Task: estimate the HSE06 result for the (110) surface plane of Sc$_3$Te$_2$Se$_2$ [C2/m] (film thickness 7.4 Å).
Answer: average DOS within approximately ±0.2 eV of the Fermi level 0.312 states/eV per atom